First-principles data

Crystal, Case, Functional, Result
fourth intermediate in the aqueous cleavage of the Si-N bond of Si(NH2)F2-NHSiH3 (a cluster model of silicon nitride) by water, "3 further explicit waters, in pure water, associative path; at this point: adduct", B3LYP-D4/C-PCM, r(Si–N_leaving) 1.769 angstrom
second intermediate in the aqueous cleavage of the Si-N bond of Si(NH2)3-NH2 (a cluster model of silicon nitride) by water (helped by acetic acid), "3 further explicit waters, etchant at 1 mol/L, associative path; at this point: adduct", B3LYP-D4/C-PCM, r(Si–N_leaving) 2.073 angstrom; Si–O bond distance (new bond) 1.762 angstrom; angle θ between the newly formed bond and the bond to the leaving group (LG) 178 °